Q: What does r²SCAN give for monoclinic Ge9Si5 (#8) (remark: doubtful)?
A: The theoretical largest energy gap near the Fermi level is 0.810 eV and the theoretical highest occupied to lowest unoccupied eigenvalue gap is 0.810 eV.